DFT results

formula & symmetry & theory & computed band gap [eV] \\
\hline
cubic AsTe & Fm-3m & v2-sregTM & 0.0 \\